Calculated properties

HfTiNb2C4 (space group P2/m); r2SCAN; mean Bader charge (Hf): 2.03 e; mean Bader charge (Ti): 1.78 e; mean Bader charge (Nb): 1.88 e; mean Bader charge (C): -1.89 e
CaInMoF6 (space group P-31c); r2SCAN+U; mean Bader charge (Ca): 1.69 e; mean Bader charge (In): 0.98 e; mean Bader charge (Mo): 2.15 e; mean Bader charge (F): -0.80 e
(ClF₂)(BF₄) (space group No. 14); r2SCAN+rVV10; mean Bader charge (B): 2.52 e; mean Bader charge (Cl): 1.47 e; mean Bader charge (F): -0.66 e
Ba(NH3)(BH4)2 (space group Pnma); r2SCAN; mean Bader charge (Ba): 1.63 e; mean Bader charge (B): 1.77 e; mean Bader charge (N): -1.17 e; mean Bader charge (H): -0.36 e